Crystal	Space group	Theory	Cell volume per atom [A^3/atom]
TiRh3Ga2	P-3m1	r²SCAN	13.9
Ca₂Mg₇NiTe₉	R3m, rhombohedral	r²SCAN+rVV10	26.1